When the gas-phase protolysis Al(CH3)3 + PH3 → Al(CH3)2(PH2) + CH4 is calculated with ωB97X-D3(BJ), the Al-P distance (new bond in the first product) is 2.32 Å, the Al-P Mayer bond order (new bond in the first product) is 1.06, the Hirshfeld charge on the Al in the first product is 0.52 e, the H-C distance (new bond in the second product) is 1.10 Å and the H-C Mayer bond order (new bond in the second product) is 1.00. We ran B3LYP-D4/C-PCM on the first transition state for Al–P bond cleavage in AlCl₂(H₂O)-PH₂ (AlP cluster model) by HBr in water (3 further explicit waters, etchant at 1 mol/L, its parts already together, a path on which the metal first binds the new group; at this point: H transfer) and found that its Al-P distance (bond to the leaving group) is 2.367 Å and its magnitude of the imaginary frequency is 1135 cm-1.